With DD-RSH-CAM, we obtain for pyrite-type SnO2 [#205] (uniaxial strain ∥ [111]: +0.5%) a calculated minimum vertical band gap of 3.806 eV. In the lab, unstrained SnO2 (P42/mnm) shows a band gap of 3.5 eV (approximate).